Computed values

CaAl (space group Pmmn) by r2SCAN meta-GGA → perceptual lightness L* 80, CIELAB a* 2, yellowness (b*) 2, CIELAB chroma C* 3
tetragonal YMg2Si2 (space group P4/mmm) by r2SCAN meta-GGA → perceptual lightness L* 76, CIELAB a* 0.00, yellowness (b*) -3, CIELAB chroma C* 3
tetragonal Ni4Pt5Ag (space group P4/mmm) by r2SCAN meta-GGA → perceptual lightness L* 85, CIELAB a* 1, yellowness (b*) 2, CIELAB chroma C* 2
cubic Fe2MnSb (space group Fm-3m) by r2SCAN meta-GGA → perceptual lightness L* 77, CIELAB a* -2, yellowness (b*) 2, CIELAB chroma C* 3
orthorhombic Ba2Pd3Zn (space group Pmm2) by r2SCAN meta-GGA → perceptual lightness L* 72, CIELAB a* 0.00, yellowness (b*) -1, CIELAB chroma C* 1
tetragonal UPb (space group I41/amd) by r2SCAN meta-GGA → perceptual lightness L* 79, CIELAB a* -1, yellowness (b*) 1, CIELAB chroma C* 1
hexagonal Sc3NiPd2Al3 (space group P-62m) by r2SCAN meta-GGA → perceptual lightness L* 78, CIELAB a* 1, yellowness (b*) -2, CIELAB chroma C* 2
Sc2Ti2Ge2C (space group I4/mmm) by r2SCAN meta-GGA → perceptual lightness L* 74, CIELAB a* 0.00, yellowness (b*) 0.00, CIELAB chroma C* 0.00
tetragonal CeNi2P2 (space group I4/mmm) by r2SCAN meta-GGA → perceptual lightness L* 75, CIELAB a* 4, yellowness (b*) 8, CIELAB chroma C* 9
Hf3Fe2Pd (space group P4/mmm) by r2SCAN meta-GGA → perceptual lightness L* 75, CIELAB a* 0.00, yellowness (b*) 0.00, CIELAB chroma C* 1
tetragonal V3Cr2Ru (space group P4/mmm) by r2SCAN meta-GGA → perceptual lightness L* 82, CIELAB a* 0.00, yellowness (b*) 0.00, CIELAB chroma C* 0.00
MgPtZn11 (space group C2/m) by r2SCAN meta-GGA → perceptual lightness L* 89, CIELAB a* 0.00, yellowness (b*) 1, CIELAB chroma C* 1
Sr3Cu2Si2 (space group C2/m) by r2SCAN meta-GGA → perceptual lightness L* 76, CIELAB a* -4, yellowness (b*) 4, CIELAB chroma C* 6
orthorhombic MoMnB2 (space group Amm2) by r2SCAN meta-GGA → perceptual lightness L* 80, CIELAB a* 0.00, yellowness (b*) 4, CIELAB chroma C* 4
orthorhombic EuZrSe3 (space group Pnma) by r2SCAN meta-GGA → perceptual lightness L* 64, CIELAB a* -1, yellowness (b*) -7, CIELAB chroma C* 7
Mg4IrZn2 (space group R-3m) by r2SCAN meta-GGA → perceptual lightness L* 84, CIELAB a* 0.00, yellowness (b*) 4, CIELAB chroma C* 4